According to r2SCAN+U+rVV10, α-VTeO₄ has a magnitude of ms(V) with SOC of 0.71 μB and a total spin magnetic moment with spin-orbit coupling of 1.00 μB per formula unit.
At the r²SCAN level, Cu5Sn (F-43m) shows a real part of the dielectric function at 633 nm of -14 and an imaginary permittivity ε″ at 633 nm of 19.